DFT results

gaseous AlS⁻, singlet, anion of: aluminium monosulfide / ωB97X-D3(BJ) / Al-S distance 2.081 Å